First-principles data

According to optPBE-vdW, the (110) surface of HfZr3NbN5 (space group I4mm) (6.8 Å film) has a work function φ of 2.74 eV.
At the DFT-LDA level, a (100)-oriented tetragonal CaIrSn surface (space group P4/nmm) (film thickness 6.6 Å) shows a work function φ of 3.22 eV.
At the r²SCAN level, a (001)-oriented monoclinic AgZn4 surface (space group C2/m) (film thickness 16.5 Å) shows a work function φ of 4.19 eV.
According to HSE, a (110)-oriented tetragonal RuIr4Co3 surface (space group P4/mmm) (film thickness 3.7 Å) has a work function φ of 4.99 eV.
According to HSE12, the (101) surface of Sc4IrBi2 (space group I4/mcm) (12.3 Å film) has a work function φ of 3.60 eV.
According to GGA-PBEsol, a (100)-oriented tetragonal MoGeSi surface (space group P4/nmm) (film thickness 3.4 Å) has a work function φ of 4.28 eV.
At the AM05 level, a (110) surface slab of Ti3Fe2Pd (~8 Å thick, indexed on the ordered crystal's axes, outermost Fe replaced by Co) shows a work function φ of 3.66 eV.
According to HSE, a (100)-oriented tetragonal RuRh3 surface (space group I4/mmm) (film thickness 9.4 Å) has a work function φ of 5.12 eV.
According to HSE, a (110)-oriented tetragonal Sc5As4Se surface (space group I4/m) (film thickness 6.0 Å) has a work function φ of 3.67 eV.
According to r²SCAN, a (100)-oriented tetragonal PdCu8 surface (space group I4/mmm) (film thickness 3.8 Å) (remark: doubtful: the k-mesh, or the interpolation on it, may be too coarse) has a work function φ of 4.42 eV.
At the r2SCAN+SOC level, the (10-11) surface of Pd3S2 (space group R32) (13.1 Å film) shows a work function φ of 4.91 eV.
According to r2SCAN+SOC, a (10-10)-oriented hexagonal HfCuZn surface (space group P-62m) (film thickness 17.5 Å) has a work function φ of 3.97 eV.
According to HSE, a (100)-oriented tetragonal ordered CdSe0.5Te0.5 surface (space group P4/nmm) (film thickness 6.2 Å) (remark: doubtful: this k-mesh is coarse for a metal) has a work function φ of 4.87 eV.
According to r2SCAN+rVV10, a (11-20)-oriented rhombohedral LaNiCu2 surface (space group R3m) (film thickness 4.1 Å) has a work function φ of 3.58 eV.
According to r²SCAN, a (100)-oriented monoclinic PtPd5 surface (space group C2/m) (film thickness 6.7 Å) has a work function φ of 5.35 eV.
At the GGA-PBEsol level, a (100)-oriented monoclinic FeHgO surface (space group C2/m) (film thickness 4.3 Å) shows a work function φ of 4.79 eV.
At the optPBE-vdW level, a (001)-oriented monoclinic Ag2Zn8Ga surface (space group C2/m) (film thickness 19.0 Å) shows a work function φ of 4.34 eV.
At the HSE level, a (001) surface slab of CaInF6 (~13 Å thick, outermost F replaced by Cl) shows a work function φ of 9.19 eV.
At the GGA-PBEsol level, a (101)-oriented tetragonal NiAu4Cu5 surface (space group P4/mmm) (film thickness 11.0 Å) shows a work function φ of 4.94 eV.
At the r²SCAN level, a (100)-oriented tetragonal Nb2Rh surface (space group I4/mcm) (film thickness 12.4 Å) shows a work function φ of 3.84 eV.
According to DFT-LDA, a (110)-oriented tetragonal Sc5RuAl4 surface (space group P4/mmm) (film thickness 9.3 Å) has a work function φ of 3.44 eV.
At the r²SCAN level, the (101) surface of CoNi4Cu (space group P4/mmm) (9.6 Å film) shows a work function φ of 4.49 eV.
At the DFT-LDA level, a (100)-oriented tetragonal CaPd2SiP surface (space group I4mm) (film thickness 8.2 Å) shows a work function φ of 4.38 eV.
According to r2SCAN+D3(BJ), an isolated sheet of orthorhombic TaNiTe2 (space group Pmna) (layer count 2) has a work function φ of 4.37 eV.